YMnC<sub>2</sub> (space group P6<sub>3</sub>/mmc, No. 194) by r2SCAN → density of states within about 0.4 eV of the Fermi level 0.339 states/eV per atom, spin polarisation near the Fermi level 19.97 %, largest spin moment on one atom 2.728 μB
MgRh3In2 (space group P-3m1) by BLYP → density of states within about 0.4 eV of the Fermi level 0.294 states/eV per atom
Co<sub>4</sub>Pt<sub>6</sub>Ni<sub>2</sub>CuAu<sub>3</sub> (space group P1, No. 1) by r2SCAN → density of states within about 0.4 eV of the Fermi level 0.696 states/eV per atom, spin polarisation near the Fermi level -52.49 %, largest spin moment on one atom 2.140 μB
ZnAl3 (space group C2/m) by PBEsol → density of states within about 0.4 eV of the Fermi level 0.376 states/eV per atom
Hf4Zr3Ti (space group Pmn21), Sc substituting for Zr (site 1 of 2), 1 in 12 by HSE06 → density of states within about 0.4 eV of the Fermi level 0.633 states/eV per atom
HfTa<sub>3</sub>N<sub>6</sub> (space group P2<sub>1</sub>/m, No. 11) by OFR2 → density of states within about 0.4 eV of the Fermi level 0.224 states/eV per atom
Ta<sub>4</sub>NbW<sub>11</sub> (space group P-4m2, No. 115) by PBEsol → density of states within about 0.4 eV of the Fermi level 0.470 states/eV per atom, shear modulus (Hill average) 117.1 GPa, Young's modulus (Hill average) 309.0 GPa, elastic constant C11 437.9 GPa, elastic constant C12 224.0 GPa, elastic constant C13 193.3 GPa
La<sub>2</sub>Au<sub>7</sub>Al<sub>3</sub> (space group P2/m, No. 10), substitutional Pb on the Al site (Pb<sub>Al</sub>) (next to 2 Al and 6 Au), 1/6 substitution by vdW-DF-C09 → density of states within about 0.4 eV of the Fermi level 0.437 states/eV per atom